Calculated properties

Calculations on Zr substituting for Cu at the Al-terminated θ-CuAl₂(001)/bilayer graphene coincidence interface (one solute atom in 1.08 nm², cells matched 3:20 at the surfaces, in-plane twist 15°, graphene strains 3.5% and -0.4%) with r²SCAN+rVV10 (remark: not checked against measurements; an idealized interface, with no sites tried inside the graphene; a lower, rearranged form isn't counted) yield a free surface segregation energy, bulk CuAl₂ substitutional site → CuAl₂ fracture surface (negative when surface-bound) of -1.41 eV. Calculations on an O atom (neighbours Ga at 1.88 Å (which has 5 O), Zn at 1.98 Å (4 O), In at 2.12 Å (6 O), Ga at 2.22 Å (5 O)) in amorphous 3:2:1 indium-gallium-zinc oxide (defect-free, melt-quenched sample 4, broadened by 1 eV, energy scale aligned to the experimental peak of ZnO) with LAK with a full core hole on r²SCAN geometries (remark: such values missed their lab check; a learned potential made the glass) yield an oxygen K-edge photoabsorption onset (defined by σ reaching 0.25 Mb) of 532.44 eV, a centre of gravity of the oxygen K-edge X-ray absorption spectrum over 528–548 eV of 538.99 eV, a photon energy of the 1st of 3 absorption maxima at the oxygen K edge of 534.4 eV, a position of the 2nd of 3 oxygen K-edge absorption peaks of 538.9 eV and an energy of the 3rd of 3 absorption maxima at the oxygen K edge of 543.8 eV.